## InGaSb₂ [P3m1]
DFT (PBEsol) results
mean atomic volume: 31.6 A^3/atom

## HgZnSTe [R3m], pressure: 4 GPa
revPBE+D3(BJ) results
mean atomic volume: 25.0 A^3/atom